Calculated properties

Compound & Space group & Theory & Remark & Result \\
\hline
Al2 Cu1 F15 In2 & No. 2 & HSE & - & calculated band gap in the presence of spin-orbit coupling 3.69 eV \\
O35 Pb4 Sr11 Ti10 & No. 79 & HSE & - & calculated band gap in the presence of spin-orbit coupling 2.91 eV \\
Ge1 Rb12 S24 Zn17 & No. 5 & HSE & - & calculated band gap in the presence of spin-orbit coupling 2.90 eV \\
Ca15 O16 Pb1 & No. 229 & HSE & - & calculated band gap in the presence of spin-orbit coupling 3.79 eV; crystal density 3.92 g cm⁻³; formation energy ΔE$_{cp}$ relative to the most competing phases 26 meV atom⁻¹ \\
Mg5 O30 Rh1 Sn11 Tl1 & No. 8 & HSE & - & calculated band gap in the presence of spin-orbit coupling 1.87 eV; crystal density 5.86 g cm⁻³; formation energy ΔE$_{cp}$ relative to the most competing phases 73 meV atom⁻¹ \\
Al1 As8 Ga1 Li2 Si4 & No. 81 & HSE & - & calculated band gap in the presence of spin-orbit coupling 1.37 eV \\
In2Ga13RhO24 & P1 & r2SCANh & - & calculated band gap in the presence of spin-orbit coupling 2.28 eV; crystal density 6.23 g cm⁻³; formation energy ΔE$_{cp}$ relative to the most competing phases 37 meV atom⁻¹ \\
Ag1 Cu3 La4 O4 Se4 & No. 111 & HSE & - & calculated band gap in the presence of spin-orbit coupling 2.40 eV \\
Ba4 F4 Li1 Na3 Te4 & No. 111 & HSE & - & calculated band gap in the presence of spin-orbit coupling 3.29 eV \\
Lu16Ti15SbO56 & R-3m & HSE & - & calculated band gap in the presence of spin-orbit coupling 1.63 eV \\
As4 Co1 O32 Pr8 V3 & No. 82 & HSE & 4f levels left out & calculated band gap in the presence of spin-orbit coupling 2.84 eV \\
Ag1 C32 Co8 Li7 O32 & No. 160 & HSE & - & calculated band gap in the presence of spin-orbit coupling 4.21 eV \\
Bi8 Ga14 O36 Ru1 Ti1 & No. 1 & r2SCANh & - & calculated band gap in the presence of spin-orbit coupling 1.34 eV; crystal density 7.16 g cm⁻³; formation energy ΔE$_{cp}$ relative to the most competing phases 22 meV atom⁻¹ \\
Ba8 F23 Li6 Mg2 N1 & No. 59 & HSE & - & calculated band gap in the presence of spin-orbit coupling 3.88 eV \\
Al16 Ga8 In8 O47 Te1 & No. 1 & HSE & - & calculated band gap in the presence of spin-orbit coupling 2.88 eV; crystal density 4.82 g cm⁻³; formation energy ΔE$_{cp}$ relative to the most competing phases 128 meV atom⁻¹ \\
Mg6Zn7SnTe7Se7 & R3 & HSEsol & - & calculated band gap in the presence of spin-orbit coupling 2.21 eV; crystal density 4.67 g cm⁻³; formation energy ΔE$_{cp}$ relative to the most competing phases 73 meV atom⁻¹ \\
O16 Tl1 Tm3 V4 & No. 115 & HSE & 4f levels left out & calculated band gap in the presence of spin-orbit coupling 3.69 eV \\
La16In14SnRuO48 & P-1 & HSEsol & - & calculated band gap in the presence of spin-orbit coupling 2.03 eV; crystal density 7.39 g cm⁻³; formation energy ΔE$_{cp}$ relative to the most competing phases 13 meV atom⁻¹ \\
Cs20As4TeS15F8 & Cm & HSEsol & - & calculated band gap in the presence of spin-orbit coupling 2.63 eV; crystal density 3.61 g cm⁻³; formation energy ΔE$_{cp}$ relative to the most competing phases 62 meV atom⁻¹ \\
F18 Nb3 Ni1 & No. 165 & HSE & - & calculated band gap in the presence of spin-orbit coupling 3.36 eV \\
Hf15 O48 Pb1 Zn16 & No. 146 & r²SCAN & - & calculated band gap in the presence of spin-orbit coupling 3.14 eV \\
Cd16 Hg1 Mg7 O32 Zn8 & No. 12 & r2SCANh & - & calculated band gap in the presence of spin-orbit coupling 1.35 eV; crystal density 7.33 g cm⁻³; formation energy ΔE$_{cp}$ relative to the most competing phases 92 meV atom⁻¹ \\
Ag16 Ge8 Hg7 Pd1 S32 & No. 1 & r2SCANh & - & calculated band gap in the presence of spin-orbit coupling 1.55 eV; formation energy ΔE$_{cp}$ relative to the most competing phases 19 meV atom⁻¹ \\
Cs1 K7 Si8 & No. 91 & HSE & - & calculated band gap in the presence of spin-orbit coupling 1.82 eV \\